formula & symmetry & case & functional & remark & result \\
\hline
HfO2 & Pca21 & Si on Hf's site next to Zr on Hf's site, charge +1, spin 1/2, about C1 symmetry, nucleus: O with 1 Zr at 2.00 Å and 2 Hf at 2.13 to 2.22 Å, 2.84 Å from the atom with the most spin & HSE06 hybrid DFT & the electron may be partly the host's own & isotropic ¹⁷O hyperfine coupling a -4.93 MHz; axial ¹⁷O hyperfine coupling b (A∥ = a + 2b) -4.30 MHz; quadrupole coupling eQVzz/h of ¹⁷O 1.68 MHz; field-gradient asymmetry η 0.48; net spin on the atom (in its Voronoi cell) 0.023 electrons; net s spin on the atom (in its PAW sphere) 0.001 electrons \\
m-ZrO₂ & - & substitutional Pt on the Zr site (Pt_Zr), charge -3, spin 1/2, about C1 symmetry, nucleus: O with 2 Zr at 1.97 to 2.06 Å and 1 Pt at 2.21 Å, 2.21 Å from the atom with the most spin & DD-PBE0 on HSE06 geometries & this charge is never the stable one & isotropic ¹⁷O hyperfine coupling a -89.9 MHz; axial ¹⁷O hyperfine coupling b (A∥ = a + 2b) -10.6 MHz; quadrupole coupling eQVzz/h of ¹⁷O -2.15 MHz; net spin on the atom (in its Voronoi cell) 0.082 electrons \\
α-Al₂O₃ & - & Zn-N pair (Zn_Al–N_O), charge -1, spin 1/2, about C1 symmetry, nucleus: O with 3 Al at 1.81 to 1.91 Å and 1 Zn at 2.19 Å, 2.67 Å from the atom with the most spin & DD-PBE0 on HSE06 geometries & - & isotropic ¹⁷O hyperfine coupling a -10.4 MHz; axial ¹⁷O hyperfine coupling b (A∥ = a + 2b) -3.76 MHz; quadrupole coupling eQVzz/h of ¹⁷O 2.55 MHz; net spin on the atom (in its Voronoi cell) 0.020 electrons \\
B1 MgO & - & substitutional Cr on the Mg site (Cr_Mg), charge 0, spin 2, about D4h symmetry, nucleus: O with 5 Mg at 2.05 to 2.11 Å and 1 Cr at 2.17 Å, 2.17 Å from the atom with the most spin, mean of 4 alike & PBEsol on HSE06 geometries & - & isotropic ¹⁷O hyperfine coupling a -9.93 MHz; axial ¹⁷O hyperfine coupling b (A∥ = a + 2b) -0.45 MHz; quadrupole coupling eQVzz/h of ¹⁷O -0.48 MHz; net spin on the atom (in its Voronoi cell) 0.066 electrons \\
ordered Hf₀.₅Zr₀.₅O₂ & Pc, monoclinic & Mg-F pair (Mg_Hf–F_O), polar orthorhombic phase, Hf and Zr in alternate (001) planes, charge 0, spin 1/2, on the O site with 1 Hf and 2 Zr at a mean 2.11 Å, about C1 symmetry, nucleus: O with 1 Hf at 2.00 Å, 1 Zr at 2.10 Å and 1 Mg at 2.16 Å, 2.63 Å from the atom with the most spin & HSE06 hybrid DFT & this charge is never the stable one & isotropic ¹⁷O hyperfine coupling a -9.88 MHz; axial ¹⁷O hyperfine coupling b (A∥ = a + 2b) -8.38 MHz; quadrupole coupling eQVzz/h of ¹⁷O -1.11 MHz; field-gradient asymmetry η 0.63; net spin on the atom (in its Voronoi cell) 0.047 electrons; net s spin on the atom (in its PAW sphere) 0.002 electrons \\
monoclinic Ga₂O₃ & - & substitutional Hg on the Ga site (Hg_Ga), charge 0, spin 1/2, on the Ga site with 6 O at a mean 2.00 Å, about C1 symmetry, nucleus: O with 2 Ga at 1.82 Å and 1 Hg at 2.10 Å, 2.1 Å from the atom with the most spin & r2SCAN on HSE06 geometries & in a test radical the isotropic part was over 25% off the all-electron value & isotropic ¹⁷O hyperfine coupling a -69.2 MHz; axial ¹⁷O hyperfine coupling b (A∥ = a + 2b) -22.4 MHz \\
α-quartz SiO₂ & - & vacancy-S pair (V_Si–S_O), charge +1, spin 1/2, about C1 symmetry, nucleus: O with 1 S at 1.59 Å and 1 Si at 1.66 Å, 1.59 Å from the atom with the most spin & r2SCAN on HSE06 geometries & this charge is never the stable one; in a test radical the isotropic part was over 25% off the all-electron value & isotropic ¹⁷O hyperfine coupling a -6.46 MHz; axial ¹⁷O hyperfine coupling b (A∥ = a + 2b) -11.4 MHz \\